compound & space group & case & theory & remark & result \\
\hline
T2-Ta₅B₂Si & I4/mcm & neutral tantalum-site vacancy (VTa) (4-fold site), 32-atom cell, μi = μi(pure element) & DFT (r2SCAN) & - & formation energy 2.96 eV \\
hexagonal NbW₂C₃ & P6̄m2 & sulfur-for-carbon substitution (SC) (next to 6 W), 1 of 12 replaced & hybrid DFT (HSE06) & - & density of states within about 0.4 eV of the Fermi level 0.246 states/eV per atom \\
Sr3Nb2O8 & R-3m & - & evGW0@r2SCAN & - & median energy of the optical transitions 10.12 eV \\
tetragonal Cu₈In & I4/mmm & - & r2SCAN+D3(BJ) & - & formation energy 0.02 eV per atom \\
Zr3In & I4/mmm & neutral Zr vacancy (site 1 of 2), 36-atom cell, Zr-rich & BEEF-vdW & doubtful: it includes the strain energy of another functional's geometry & formation energy 2.14 eV \\
BaPtTeO6 & P312 & - & DFT-LDA & - & mean electron effective mass 1.37 electron masses \\
Au4Cu2Zn3 & C2/m & (010) surface, 7.6 Å film & HISS & - & theoretical band gap 0.00 eV \\
Ba2SrS3 & P-3m1 & (10-10) surface, 3.8 Å film & hybrid DFT (HSE06) & - & electron affinity 1.78 eV \\
monoclinic W₄STe₇ & Pm & neutral tungsten-site vacancy (VW) (site 3 of 4), 24-atom host supercell & r2SCAN0 & doubtful & theoretical widest gap near the Fermi level 1.001 eV; theoretical gap between filled and empty levels 1.001 eV \\
cubic MgInBi & F4̄3m & - & DFT (PBEsol) & - & bulk modulus 40 GPa \\
stannite Cu₂CdGeS₄ & - & - & MACE-MPA-0 (machine-learned potential) & - & shear modulus (Hill average) 24.69 GPa; Young's modulus (Hill average) 65.69 GPa; elastic constant C11 89.88 GPa; elastic constant C12 59.63 GPa; elastic constant C13 52.70 GPa; elastic constant C33 75.90 GPa \\
(100) monoclinic InPS₂Se₂ surface & C2 & film 14.7 angstroms in thickness & HSE12s & - & electron affinity 4.12 eV \\